DFT results

Rh(EtCp) adsorbed on Rh(111) / rev-vdW-DF2 / minimum Rh-Rh bond length between adsorbate and surface: 2.52 Å / longest C–C bond in the adsorbed species: 1.52 Å / maximum Rh-C bond length within the adsorbate: 2.22 Å